Computed values

ZrO2 with an Ir3W overlayer was studied in r²SCAN (remark: a learned potential made the glass), where its electrode work function (WF) after interface cleavage equals 4.88 eV and its W_sep (unrelaxed) equals 2.24 J/m2.
Fe(110) bonded to Ga2O3(010) (β-gallia type) was studied in r2SCAN+rVV10 with HSE06 band edges, where its ΦBn equals 0.895 eV.
MoTe3O12 (P-1) was studied in r2SCAN+rVV10, where its total magnetic moment per atom equals 0.00 μB per atom.
trigonal MgCl2(0001) deposited on cubic PbTe(100) was studied in r2SCAN+rVV10, where its W_sep equals 0.220 J/m2, its shortest interatomic distance across the interface equals 3.84 Å and its interfacial dipole equals -0.142 eV.
Within r2SCAN+rVV10, hexagonal CdS(11-20) deposited on triclinic Ca2V2O7(100), lattice match 2 is found to have a W_sep of 0.691 J/m2, a shortest interatomic distance across the interface of 2.34 Å and an interfacial dipole of 0.596 eV.
Within r2SCAN+rVV10, the LaBr2 bilayer (remark: this method failed a lab check: normal stiffness) is found to have an out-of-plane interlayer force constant per unit area of 37.8 GPa/nm.
Within r2SCAN+rVV10 with HSE06 band edges, orthorhombic YF3(010) with a hexagonal Ho(10-11) overlayer (remark: this method failed a lab check: a barrier's change between two metals on one substrate; 4f levels left out) is found to have a ΦBn of 2.49 eV and a ΦBp of 7.82 eV.
Within r²SCAN, a dilute alloy of Mn in Cu is found to have a SFE change per unit solute content of -0.413 mJ/m² per at.%, a stacking fault energy (SFE) of the pure host of 51.1 mJ/m² and a volume change per dissolved impurity atom of 3.48 Å3.
Within r2SCAN+rVV10, Fm-3m BaO(100) on Amm2 BaTiO3(100), fit 3 is found to have a W_sep of 2.38 J/m2, a shortest interatomic distance across the interface of 1.89 Å and an interfacial dipole of -3.18 eV.
monolayer PdSe2 stacked on monolayer MoSSe was studied in HSE06 with r2SCAN's spin-orbit shift, where its calculated Eg(bottom layer) equals 1.94 eV and its calculated Eg(top layer) equals 2.25 eV.
LuBN2 (R-3c) (partner: Ag(001)) was studied in r²SCAN, where its adhesion work on the Ag(001) surface (r2SCAN meta-GGA) equals 0.98 J/m2.
Fm-3m NaH(100) on Fm-3m CaO(100), fit 2 was studied in r2SCAN+rVV10 with HSE06 band edges, where its valence band offset ΔEv (positive if lower in the substrate) equals 0.455 eV and its conduction band offset ΔEc (positive if lower in the substrate) equals 0.0386 eV.